## SrYGaO4 (space group I4mm)
MACE-MPA-0 (machine-learned potential) results
cell volume per atom: 13 Å³ per atom

## Li2Ge2O5 (space group Ccc2, orthorhombic)
DFT-PBEsol results
cell volume per atom: 13 Å³ per atom